According to r²SCAN+rVV10, the reaction O-[C3H9Si]* + MoO2Cl2 → O-MoO2Cl* + [C3H9Si]Cl at a full inhibitor layer of (dimethylamino)trimethylsilane (bound by SiMe3(NMe2) + H* → SiC3H9* + C2H7N; 3.1 per nm²) on hydroxylated m-HfO2(-111) (2.3 terminal OH/nm², 2.3 bridging OH/nm²) (supercell area of 1.31 nm²) (remark: not checked against measurements; an unconfirmed saddle) has an apparent barrier (transition state vs. separated reactants) of 0.44 eV and an ETS − EIS, with the adsorbed state as initial state (IS) of 0.83 eV.